DFT results

Formula  Space group  Case  Method  Remark  Loss of lattice thermal conductivity (LTC) at room temperature [%]  Defect contribution to the thermal resistivity at room temperature [m K/kW]
3C-SiC  F-43m  Se on C's site, charge +1, 1 unpaired electron, no free-carrier scattering, 1e20 defects/cm³  r2SCAN + T-matrix and Boltzmann transport  this method missed its lab check on dopants that give free carriers; the defect's scattering is probably a little low; leaves out scattering by the defect's spin or reorientation; may not be converged in the phonon mesh; sensitive to a small gap between the defect's levels  57  2.6